First-principles data

Calculations on the (0 1 0) surface of Sn2Au2Sr in P2_1/m (d_slab = 4.6 Å) with HSE06 hybrid DFT (remark: doubtful: it includes the strain energy of another functional's geometry) yield a surface energy of 0.59 J/m². With DFT (PBEsol), we obtain for the (0 0 1) surface of RhMoTi3 in Cmcm (d_slab = 6.6 Å) a surface energy of 2.37 J/m². Calculations on the (0001) surface of Al4Co2Ir in R-3m (d_slab = 19.4 Å) with HSE06 hybrid DFT (remark: doubtful: it includes the strain energy of another functional's geometry) yield a surface energy of 1.93 J/m². With DFT-LDA, we obtain for the (010) surface of ZrTi2GeO8 in Cmm2 (9.9 Å film) (remark: doubtful: it includes the strain energy of another functional's geometry) a surface energy of 1.17 J/m². Calculations on the (11-20) surface of SnPb4Se4Te in R-3m (d_slab = 8.7 Å) with r2SCAN meta-GGA yield a surface energy of 0.26 J/m². Calculations on the (11-20) surface of Al3CuAg in P-3m1 (d_slab = 8.4 Å) with HSE06 hybrid DFT (remark: doubtful: it includes the strain energy of another functional's geometry) yield a surface energy of 0.81 J/m². Calculations on the (1 1 0) surface of W4Nb in C2/m (d_slab = 4.2 Å) with optB88-vdW (remark: doubtful: it includes the strain energy of another functional's geometry) yield a surface energy of 3.44 J/m². With PET-MAD-S 1.6 (machine-learned potential), we obtain for the (1 1 0) surface of AgScCs2F6 in Fm-3m (d_slab = 6.3 Å) a surface energy of 0.39 J/m². With MACE-MPA-0 (machine-learned potential), we obtain for the (0001) surface of Zn6IrCa2 in P-3m1 (d_slab = 17.9 Å) a surface energy of 0.77 J/m². Calculations on the (0 0 1) surface of Y2OS2 in P2_1/c (d_slab = 13.4 Å) with DFT (PBEsol) yield a surface energy of 0.87 J/m². Calculations on the (11-20) surface of NbTa2SiC4 in P3m1 (d_slab = 6.6 Å) with r2SCAN meta-GGA yield a surface energy of 2.02 J/m². Calculations on the (110) surface of ScCuSnS3 in Cmc21 (7.2 Å film) with TM (remark: doubtful: it includes the strain energy of another functional's geometry) yield a surface energy of 0.58 J/m². With HSE06 hybrid DFT, we obtain for the (11-20) surface of Cd2RaAs2 in P-3m1 (d_slab = 4.5 Å) a surface energy of 0.49 J/m². With BEEF-vdW, we obtain for the (0 0 1) surface of PtSbAs in P2_1/c (d_slab = 9.4 Å) (remark: doubtful: it includes the strain energy of another functional's geometry) a surface energy of 0.77 J/m². Calculations on the (11-20) surface of CoAg in P3m1 (4.0 Å film) with r2SCAN meta-GGA yield a surface energy of 1.39 J/m². Calculations on the (101) surface of KRh2P2 in I4/mmm (7.4 Å film) with vdW-DF3-opt1 (remark: doubtful: it includes the strain energy of another functional's geometry) yield a surface energy of 1.20 J/m². With r2SCAN+SOC, we obtain for the (1 0 0) surface of Sn2Cu in Pnma (d_slab = 10.7 Å) (remark: doubtful: it includes the strain energy of another functional's geometry) a surface energy of 0.56 J/m². Calculations on the (1 1 0) surface of InRh2Nb2Sb in I-42d (d_slab = 8.7 Å) with rVV10 (remark: doubtful: it includes the strain energy of another functional's geometry) yield a surface energy of 1.92 J/m². Calculations on the (100) surface of La2Sc2Sb2P in I4/mmm (9.6 Å film) with r2SCAN+SOC (remark: doubtful: it includes the strain energy of another functional's geometry) yield a surface energy of 0.80 J/m². With r2SCAN meta-GGA, we obtain for the (1 0 0) surface of Sr3NaSb2H in Immm (d_slab = 7.1 Å) a surface energy of 0.96 J/m². Calculations on the (1 1 0) surface of L21 AlNi2V (d_slab = 6.1 Å) with DFT-LDA (remark: doubtful: it includes the strain energy of another functional's geometry) yield a surface energy of 2.31 J/m². Calculations on the (10-11) surface of Fe6Nb7 in R-3m (d_slab = 12.6 Å) with N12 (remark: doubtful: it includes the strain energy of another functional's geometry) yield a surface energy of 3.08 J/m². Calculations on the (101) surface of Ba3Sr4 in I4/mmm (4.7 Å film) with r2SCAN+D4 yield a surface energy of 0.40 J/m². Calculations on the (11-20) surface of NiPtF2 in R-3m (d_slab = 8.4 Å) with optB86b-vdW (remark: doubtful: it includes the strain energy of another functional's geometry) yield a surface energy of 0.79 J/m².